DFT results

With TASK, we obtain for In_As near the HfO2/InAs(001) interface with In termination of the InAs (1.1 Å into the InAs from interface 2, the lower cation-terminated (001) face of InAs against HfO2, at a site bonded to 4 In) (remark: one site in one model; includes a wider rearrangement of the stack; not converged with the cell's size; the same calculation in HSE06 missed its lab check) an ε(+4/+2) − E_VBM, InAs of 0.26 eV and an ε(+2/0) − E_VBM, InAs of 0.19 eV.